NaLiCuF6 (space group P-31c); WC; net magnetization 0.11 μ_B/atom
Ca2GdIr2Ga7 (space group R-3m, rhombohedral); PBE+U; net magnetization 0.60 μ_B/atom